First-principles data

Compound; Space group; System; Theory; Energy measured from that of the C2 ordering with an unlike-pair fraction of 100% [meV per atom]
ScYSi₂O₇; #12; C2 order with 67% unlike pairs; DFT (PBE); 0.640